## magnesium aluminium oxide (MgAl₂O₄) (Cmcm, No. 63), Te_Al defect, 1 of 12 replaced
MS2 results
net spin magnetization integrated over the cell: 1 μ_B
maximum site-projected spin moment: 0.341 μ_B

## digallium pentatelluride (Ga₂Te₅) (I4/m, No. 87), Co_Te defect (4-fold site), 1 of 20 replaced
r²SCAN results
net spin magnetization integrated over the cell: 1 μ_B
maximum site-projected spin moment: 1.343 μ_B

## Ni9InSn2 (P4/mmm), neutral Ni vacancy (site 3 of 4), 48-atom cell
r²SCAN results
remark: doubtful: two programs disagree under PBEsol
net spin magnetization integrated over the cell: 5.121 μ_B

## ordered In₀.₇₅Ga₀.₂₅P₀.₇₅Sb₀.₂₅ (Amm2, No. 38), neutral P_Ga defect, periodic cell with 32 atoms
HSE06 results
remark: doubtful
net spin magnetization integrated over the cell: 0.500 μ_B
maximum site-projected spin moment: 0.105 μ_B